Simulation summary

- (111)-oriented aluminum with 4.8 × 10¹⁴ fluorine atoms/cm² added to its bare surface, recoil ejection of AlF from the surface, collective kick of the AlF unit (shared ligands in) along the surface normal, outward, 8 Al–Al and 1 F–Al bonds to the surface, Al at −4.36 Å relative to the highest atom, 0.83 nm² cell, 0 K, one 5.486 eV trajectory: r²SCAN molecular dynamics greatest atomic displacement in the substrate at the instant the recoiling AlF escapes 1.75 Å
- (110)-oriented tungsten with 4.7 × 10¹⁴ fluorine atoms/cm² added to its bare surface, recoil ejection of WF from the surface, WF incl. shared ligands, outward surface-normal recoil of 11.75 eV (one trajectory), 10 W-W, 1 W-F, 1 F-W surface bonds, W 1.52 Å below the top atom, 0.85 nm² cell, 0 K: r²SCAN molecular dynamics greatest atomic displacement in the substrate at the instant the recoiling WF escapes 0.29 Å
- rearranged form of amorphous Al2O3 with OH, then modified (added HF: 5.4 per nm²), recoil ejection of H2O from the surface, kick along the outward normal to the group H2O as a whole, which has no covalent bonds to the surface and whose O lies 0.96 Å below the highest atom, 1.11 nm² cell at 0 K, one trajectory after a recoil of 1.136 eV: r²SCAN molecular dynamics (remark: may be off, as the trajectory didn't conserve energy well; a learned potential made the glass) greatest atomic displacement in the substrate at the instant the recoiling H2O escapes 0.80 Å